First-principles data

r2SCAN+DMFT at 600 K with a fixed double counting run on Zr6FeGa2 (P-62m) (remark: with mostly assumed scattering) finished: κ_el (DMFT, PM phase, T = 600 K) = 29.4 W/m-K
r2SCAN+DMFT at 600 K with J = 0.3 eV and a fixed double counting run on Fe5Ga2Si (I4/mmm), j: 0.3, double counting: fixed, bands: r2scan, kelvin: 600 (remark: with mostly assumed scattering) finished: κ_el (DMFT, PM phase, T = 600 K) = 21.7 W/m-K